When a free-standing 2D crystal of 3R-NbS2 (1-layer) is calculated with MS2, the work function Φ is 6.17 eV.